{"compound": "(OH + H)/Ge(100)-(2×1) (one pair per dimer, all OH on one side of the row)", "system": "O atom (in HO4Ru; bonded to Ru, and to Ge of the surface) of reacted RuO4 (turned into HO4Ru (with H from the slab, on Ge)), surface coverage 0.78 nm⁻²", "method": "r2SCAN ΔSCF on r2SCAN+rVV10 geometries", "remark": "its lab check passed, but had no case like this; other products may be lower", "core-level O 1s binding energy (from the vacuum level of the adsorbate-free surface, calibrated to one measured line) [eV]": 534.58}
{"compound": "bare (111)-oriented copper surface", "system": "O atom (bonded to C and Si, and to Cu of the surface; one of 2 alike) of intact adsorbed SiMe(OMe)3, surface coverage 1.14 nm⁻²", "method": "r2SCAN ΔSCF on r2SCAN+rVV10 geometries", "remark": "its lab check passed, but had no case like this; the hole is probably overscreened in this small cell", "core-level O 1s binding energy (from the Fermi level, calibrated to one measured line) [eV]": 532.94}
{"compound": "TaN(001)–amorphous HfO2–TaN(001) junction with O added at an areal density of 4.8 nm⁻²", "system": "O atom (bonded to 1 Hf at 1.98 Å and 3 Ta at 2.06 to 2.49 Å; 1.1 Å from the defect's centre; 1.2 Å outside the electrode's outer plane) at an N vacancy (0.3 Å outside the electrode's outer plane) in a stack", "method": "r2SCAN ΔSCF", "remark": "atoms' shifts narrowly missed their lab check; one small model of the interface; the stack has a lower, rebuilt form; includes a wider rearrangement of the stack; atoms move off their sites; the oxide's binding energies are probably too high", "core-level O 1s binding energy (from the Fermi level, calibrated to one measured line) [eV]": 531.30}
{"compound": "amorphous HfO2 with 6.7 OH per nm²", "system": "surface O atom (bonded to 2 Hf, and to Hf of the adsorbate; 1.4 Å below the adsorbate-free surface's top heavy atom) beside the adsorbed product of the step O-Hf(NEtMe)3* + H2O → O-Hf(NEtMe)2(OH)* + HNEtMe (earlier: Hf(NEtMe)4 binds at O-H and loses NEtMe as HNEtMe), coverage 0.84 per nm²", "method": "r2SCAN ΔSCF on r2SCAN+rVV10 geometries", "remark": "its lab check passed, but had no case like this; one small patch, and a learned potential made the glass; the product may have lower forms", "core-level O 1s binding energy (from the vacuum level of the adsorbate-free surface, calibrated to one measured line) [eV]": 534.47, "core-level O 1s binding-energy shift (relative to the substrate's own line) [eV]": 0.12, "initial-state part of the O 1s shift (relative to the substrate's own line) [eV]": -0.02, "final-state (screening) part of the O 1s shift (relative to the substrate's own line) [eV]": 0.14}
{"compound": "α-cristobalite SiO2(101) slab with single (Q3) silanols at a coverage of 4.9 nm⁻²", "system": "surface O atom (bonded to Si, and to Ti of the adsorbate; 0.2 Å below the adsorbate-free surface's top heavy atom) beside the adsorbed product of the step O-Ti(C5Me5)(OMe)2* + O3 → O-Ti(OMe)2(C5Me5O3)* (earlier: Ti(C5Me5)(OMe)3 binds at O-H and loses OMe as MeOH), surface coverage 0.61 nm⁻²", "method": "r2SCAN ΔSCF on r2SCAN+rVV10 geometries", "remark": "its lab check passed, but had no case like this; the product may have lower forms", "core-level O 1s binding energy (from the vacuum level of the adsorbate-free surface, calibrated to one measured line) [eV]": 536.86, "core-level O 1s binding-energy shift (relative to the substrate's own line) [eV]": -1.11, "initial-state part of the O 1s shift (relative to the substrate's own line) [eV]": -0.12, "final-state (screening) part of the O 1s shift (relative to the substrate's own line) [eV]": -0.99}
{"compound": "bare (-111) surface of monoclinic ZrO2", "system": "surface O atom (bonded to 2 Zr, and to W of the adsorbate; 0.1 Å below the adsorbate-free surface's top heavy atom) beside the adsorbed product of the step WF5* → WF4* + F* (earlier: WF6 dissociates at its bond to F), surface coverage 0.75 nm⁻²", "method": "HSE06 ΔSCF on r2SCAN+rVV10 geometries", "remark": "its lab check passed, but had no case like this; the product may have lower forms", "core-level O 1s binding energy (from the vacuum level of the adsorbate-free surface, calibrated to one measured line) [eV]": 536.43, "core-level O 1s binding-energy shift (relative to the substrate's own line) [eV]": 1.25}
{"compound": "hydroxylated rutile SnO2(110), with 4.7 terminal OH and 4.7 bridging OH per nm²", "system": "surface O atom (bonded to H and Sn, and to Zn of the adsorbate; 0.1 Å above the adsorbate-free surface's top heavy atom) beside the adsorbed product of the step O-H* + ZnEt2 → O-ZnEt* + C2H6, coverage 0.78 per nm²", "method": "HSE06 ΔSCF on r2SCAN+rVV10 geometries", "remark": "its lab check passed, but had no case like this; the product may have lower forms", "core-level O 1s binding energy (from the vacuum level of the adsorbate-free surface, calibrated to one measured line) [eV]": 537.56, "core-level O 1s binding-energy shift (relative to the substrate's own line) [eV]": 1.53}
{"compound": "amorphous Ta2O5 with 4.7 OH per nm²", "system": "surface O atom (bonded to 2 Ta, and to Ta of the adsorbate; 1.8 Å below the adsorbate-free surface's top heavy atom) beside the adsorbed product of the step O-H* + Ta(NMe2)5 → O-Ta(NMe2)4* + HNMe2, coverage 0.79 per nm²", "method": "HSE06 ΔSCF on r2SCAN+rVV10 geometries", "remark": "its lab check passed, but had no case like this; one small patch, and a learned potential made the glass; the surface is metastable, as it has a lower form; the product may have lower forms", "core-level O 1s binding energy (from the vacuum level of the adsorbate-free surface, calibrated to one measured line) [eV]": 535.32, "core-level O 1s binding-energy shift (relative to the substrate's own line) [eV]": 0.00}
{"compound": "hydroxyl-terminated hexagonal La2O3(0001) with a surface OH density of 10.0 nm⁻²", "system": "O atom (in C3H8AlO2; bonded to C and Al; accepting 2 H bonds from O) of the adsorbed product of the step O-AlMe(OiPr)* + H2O → O-Al(OH)(OiPr)* + CH4 (earlier: AlMe2(OiPr) monomer binds at O-H and loses Me as CH4), surface coverage 0.83 nm⁻²", "method": "PBEsol ΔSCF on r2SCAN+rVV10 geometries", "remark": "its lab check passed, but had no case like this; one of several forms of this termination; the surface is metastable, as it has a lower form; the product may have lower forms; a little less sure, as it converged slowly", "core-level O 1s binding energy (from the vacuum level of the adsorbate-free surface, calibrated to one measured line) [eV]": 535.25}
{"compound": "hydroxylated (0001) slab of wurtzite ZnO (bridging OH: 5.6 nm⁻²)", "system": "surface O atom (bonded to H and 2 Zn; accepting an H bond from O; 0.2 Å above the adsorbate-free surface's top heavy atom; one of 2 alike) beside reacted AlCl3 (split into AlCl2 (on O and Zn) and Cl (on Zn)), surface coverage 0.92 nm⁻²", "method": "PBEsol ΔSCF on r2SCAN+rVV10 geometries", "remark": "its lab check passed, but had no case like this; the slab has an unscreened polarization field; the slab's own field lowers the top's lines by roughly 0.2 eV against the substrate's; other products may be lower", "core-level O 1s binding energy (from the vacuum level of the adsorbate-free surface, calibrated to one measured line) [eV]": 534.48, "core-level O 1s binding-energy shift (relative to the substrate's own line) [eV]": 0.95}
{"compound": "clean (110) surface of GaAs", "system": "O atom (bonded to C, and to Ga of the surface) of intact adsorbed hexafluoroacetylacetone (enol), surface coverage 0.74 nm⁻²", "method": "r2SCAN ΔSCF on r2SCAN+rVV10 geometries", "remark": "its lab check passed, but had no case like this", "core-level O 1s binding energy (from the vacuum level of the adsorbate-free surface, calibrated to one measured line) [eV]": 536.17}
{"compound": "β-Si3N4 (0001) facet functionalized with OH at 6.0/nm² and NH at 6.0/nm²", "system": "surface O atom (bonded to Si, and to Hf of the adsorbate; accepting an H bond from N; 0.1 Å above the adsorbate-free surface's top heavy atom) beside reacted Hf(NEtMe)4 (turned into C12H33HfN4 (with H from the slab, on O)), surface coverage 0.67 nm⁻²", "method": "PBEsol ΔSCF on r2SCAN+rVV10 geometries", "remark": "its lab check passed, but had no case like this; the surface is metastable, as it has a lower form; other products may be lower", "core-level O 1s binding energy (from the vacuum level of the adsorbate-free surface, calibrated to one measured line) [eV]": 536.14}
{"compound": "distorted cubic TaN(100) without adsorbates", "system": "O atom (bonded to C; one of 2 alike) of intact adsorbed dicobalt hexacarbonyl tert-butylacetylene, surface coverage 0.65 nm⁻²", "method": "RPBE ΔSCF on r2SCAN+rVV10 geometries", "remark": "its lab check passed, but had no case like this; the thin slab distorts; the surface is metastable, as it has a lower form; a lower magnetic state wasn't used; partly dissociated, with a bond stretched by over 18%; the slab is probably too thin, so it may be 0.4 eV off; a charge-transfer final state, so the main line may lie higher", "core-level O 1s binding energy (from the Fermi level, calibrated to one measured line) [eV]": 532.61}
{"compound": "(1-102) face of alpha-phase Al2O3, hydroxylated to 4.1 terminally bound and 4.1 bridge-bonded OH per nm²", "system": "surface O atom (bonded to 2 H and Al; donating an H bond to Cl; 0.2 Å above the adsorbate-free surface's top heavy atom) beside intact adsorbed HfCl4, surface coverage 0.82 nm⁻²", "method": "HSE06 ΔSCF on r2SCAN+rVV10 geometries", "remark": "its lab check passed, but had no case like this; a bond of the surface opens", "core-level O 1s binding energy (from the vacuum level of the adsorbate-free surface, calibrated to one measured line) [eV]": 539.21, "core-level O 1s binding-energy shift (relative to the substrate's own line) [eV]": 3.45}
{"compound": "NH-terminated TiN(111) (1 ML of NH on the sites of the next N layer)", "system": "O atom (in CH3O3S, which has no bond to the surface; bonded to S; accepting an H bond from N; one of 3 alike) of reacted MeSO3H (split into CH3O3S (with no bond to the surface) and H (on N)), surface coverage 1.08 nm⁻²", "method": "PBEsol ΔSCF on r2SCAN+rVV10 geometries", "remark": "its lab check passed, but had no case like this; an idealized termination; other products may be lower; the hole is probably overscreened in this small cell", "core-level O 1s binding energy (from the Fermi level, calibrated to one measured line) [eV]": 531.50}
{"compound": "Si0.5Ge0.5(100)-2×1 with 1 ML of H (one on every dimer atom)", "system": "O atom (in C4H9O; bonded to C, and to Si of the surface) of reacted tBuOH (split into C4H9O (on Si) and H (on Ge)), surface coverage 0.82 nm⁻²", "method": "HSE06 ΔSCF on r2SCAN+rVV10 geometries", "remark": "one random arrangement of the alloy; other products may be lower", "core-level O 1s binding energy (from the vacuum level of the adsorbate-free surface, calibrated to one measured line) [eV]": 536.07}
{"compound": "clean (111) surface of Cu2O", "system": "surface O atom (bonded to 3 Cu, and to Al of the adsorbate; 0.4 Å below the adsorbate-free surface's top heavy atom) beside reacted AlMe2Cl (split into CH3AlCl (on Cu and O) and CH3O (with O from the slab, with no bond to the surface)), surface coverage 0.81 nm⁻²", "method": "HSE06 ΔSCF on r2SCAN+rVV10 geometries", "remark": "its lab check passed, but had no case like this; another termination may be more stable; the surface is metastable, as it has a lower form; other products may be lower", "core-level O 1s binding energy (from the vacuum level of the adsorbate-free surface, calibrated to one measured line) [eV]": 536.28, "core-level O 1s binding-energy shift (relative to the substrate's own line) [eV]": 0.61}
{"compound": "Mo(110)-(2×1) with 0.5 ML of O in threefold hollow sites", "system": "surface O atom (bonded to 3 Mo, and to Mo of the adsorbate; 0.1 Å above the adsorbate-free surface's top heavy atom) beside the adsorbed product of the step MoO2Cl2 → MoO2Cl* + Cl*, surface coverage 0.89 nm⁻²", "method": "RPBE ΔSCF on r2SCAN+rVV10 geometries", "remark": "its lab check passed, but had no case like this; the product may have lower forms", "core-level O 1s binding energy (from the Fermi level, calibrated to one measured line) [eV]": 530.93}
{"compound": "Ru(0001) with one hcp-bound O atom per four top-layer Ru atoms (2×2 periodicity)", "system": "O atom (bonded to P, and to Ru of the surface) of intact adsorbed BuPO3H2, surface coverage 0.57 nm⁻²", "method": "r2SCAN ΔSCF on r2SCAN+rVV10 geometries", "remark": "its lab check passed, but had no case like this", "core-level O 1s binding energy (from the Fermi level, calibrated to one measured line) [eV]": 531.10}
{"compound": "bare Ta(110)", "system": "O atom (bonded to C; one of 2 alike) of intact adsorbed Mo(CO)6, coverage 0.81 per nm²", "method": "RPBE ΔSCF on r2SCAN+rVV10 geometries", "remark": "its lab check passed, but had no case like this; a charge-transfer final state, so the main line may lie higher", "core-level O 1s binding energy (from the Fermi level, calibrated to one measured line) [eV]": 532.26}
{"compound": "bare (111)-oriented platinum surface", "system": "O atom (bonded to 3 Pt of the surface) of the adsorbed product of the step OH* → O* + H* (earlier: OH is adsorbed alone), surface coverage 0.94 nm⁻²", "method": "PBEsol ΔSCF on r2SCAN+rVV10 geometries", "remark": "the program warned about the relaxation's electronic state; the product may have lower forms", "core-level O 1s binding energy (from the Fermi level, calibrated to one measured line) [eV]": 530.28}
{"compound": "bare 4H-SiC(11-20)", "system": "O atom (bonded to C, and to Si of the surface) of intact adsorbed acetylacetone (enol), surface coverage 0.93 nm⁻²", "method": "HSE06 ΔSCF on r2SCAN+rVV10 geometries", "remark": "at best metastable, as a reacted form is lower", "core-level O 1s binding energy (from the vacuum level of the adsorbate-free surface, calibrated to one measured line) [eV]": 536.43}
{"compound": "pristine C54 TiSi2(001)", "system": "O atom (bonded to C and Si; one of 2 alike) of intact adsorbed Si(OEt)4, surface coverage 0.64 nm⁻²", "method": "RPBE ΔSCF on r2SCAN+rVV10 geometries", "remark": "its lab check passed, but had no case like this; the thin slab distorts; the surface is metastable, as it has a lower form", "core-level O 1s binding energy (from the Fermi level, calibrated to one measured line) [eV]": 531.97}
{"compound": "Ir(111) with a quarter monolayer of O adsorbed at fcc hollows in a (2×2) pattern", "system": "surface O atom (bonded to Ir, and to W of the adsorbate; 0.8 Å above the adsorbate-free surface's top heavy atom) beside intact adsorbed WOCl4, surface coverage 0.98 nm⁻²", "method": "RPBE ΔSCF on r2SCAN+rVV10 geometries", "remark": "its lab check passed, but had no case like this; partly dissociated, with a bond stretched by over 18%; at best metastable, as a reacted form is lower; a bond of the surface opens", "core-level O 1s binding energy (from the Fermi level, calibrated to one measured line) [eV]": 530.03}